Computed values

At the DFT-r2SCAN level, the Sb_V defect in CsCl-type VRu (1-in-16 replacement) shows a spin polarization P close to the Fermi level of 61.93 %, a net magnetic moment of the simulation cell (spin only) of 12.91 μB and a largest local spin magnetic moment μ_spin of 1.221 μB.

According to HSE03, the Au_Pd defect in a sheet of PdGeS3 (1-in-4 replacement) has a calculated gap between the highest occupied and lowest unoccupied levels of 0.000 eV.

At the DFT-HSE06 level, the Bi_Zn defect in Ca5ZnO6 (space group C2/m, no. 12) (1-in-4 replacement) shows a ΔE_sub of 3.7 eV.

At the DFT-r2SCAN level, the (110) surface of Ga2PBi (space group I-42d) (10.4 Å film) shows a surface energy per unit area of 0.6 J m-2.